formula; space group; system; functional; calculated Eg (direct) [eV]
MgCd3Zn2Se6; P3m1; biaxially strained by +2.4% in the (11-20) plane, cell otherwise fixed; DD-r2SCANH; 2.070